| Formula | Symmetry | Case | Functional | Remark | Result |
|---|---|---|---|---|---|
| VTiNbO6 | Cm | +3% biaxial strain in the (001) plane, other dimensions held | MACE-MPA-0 (machine-learned potential) | - | E$_{strain}$ 21.23 meV per atom; direction-averaged in-plane stress σ$_{ip}$ (positive for tension) 8.615 GPa |
| Ge$_2$MgN$_4$Sn | Cm | (001) in-plane biaxial strain of +1.2% | PET-MAD-S 1.6+D3(BJ) (machine-learned potential) | - | E$_{strain}$ 2.531 meV per atom; direction-averaged in-plane stress σ$_{ip}$ (positive for tension) 2.494 GPa |
| Ca$_3$GeS | Imma | -3% [010] uniaxial strain | r²SCAN | - | E$_{strain}$ 4.026 meV per atom; uniaxial normal stress (compression negative) -1.568 GPa |
| CaLa$_2$O$_6$Ti | P2$_1$/c | +0.75% [010] uniaxial strain | MACE-MPA-0 (machine-learned potential) | - | E$_{strain}$ 0.361 meV per atom; uniaxial normal stress (compression negative) 1.120 GPa |
| SiO2 | C2 | +2% biaxial strain in the (001) plane, other dimensions held | Tersoff (force field) | - | E$_{strain}$ 7.678 meV per atom; direction-averaged in-plane stress σ$_{ip}$ (positive for tension) 3.196 GPa |
| FeB-type SiTi | - | -0.8% [010] uniaxial strain | PET-OMat-S (machine-learned potential) | - | E$_{strain}$ 0.596 meV per atom; uniaxial normal stress (compression negative) -1.537 GPa |
| AlN$_6$Sc$_5$ | C2/m | (001) in-plane biaxial strain of +2% | GGA-PBE | - | E$_{strain}$ 11.01 meV per atom; direction-averaged in-plane stress σ$_{ip}$ (positive for tension) 8.075 GPa |
| hexagonal close-packed Mg | - | (11$\bar{2}$0) in-plane biaxial strain of -2.4% | GGA-PBEsol | doubtful | E$_{strain}$ 6.964 meV per atom |
| AgCl$_6$Cs$_2$Y | Fm$\bar{3}$m | (001) in-plane biaxial strain of +1% | LDA | - | E$_{strain}$ 1.087 meV per atom; direction-averaged in-plane stress σ$_{ip}$ (positive for tension) 0.595 GPa |
| zinc-blende BP | F$\bar{4}$3m | (111) in-plane biaxial strain of -4.5% | GGA-PBEsol | - | E$_{strain}$ 73.62 meV per atom; direction-averaged in-plane stress σ$_{ip}$ (positive for tension) -24.50 GPa |
| LiPS$_4$Zn | I$\bar{4}$ | (001) in-plane biaxial strain of -3% | GGA-PBEsol | - | E$_{strain}$ 3.796 meV per atom; direction-averaged in-plane stress σ$_{ip}$ (positive for tension) -0.926 GPa |
| hexagonal GaN | - | (11$\bar{2}$0) in-plane biaxial strain of +1.6% | GGA-PBEsol | - | E$_{strain}$ 6.927 meV per atom; direction-averaged in-plane stress σ$_{ip}$ (positive for tension) 6.027 GPa |